DFT results

compound & system & theory & remark & bond length F-Mo [Å] & bond length F-Zn (to the surface) [Å] & height above the adsorbate-free surface's top heavy atom [Å] \\
\hline
fluorinated wurtzite ZnO(10-10), with 11.9 F per nm² & F atom (bonded to Mo, and to Zn of the surface; one of 2 alike) of intact adsorbed MoF6, coverage 0.75 per nm² & r²SCAN+rVV10 & the surface is metastable, as it has a lower form; partly dissociated, with a bond stretched by over 18%; at best metastable, as a reacted form is lower; a bond of the surface opens & 1.98 & 2.15 & -0.5 \\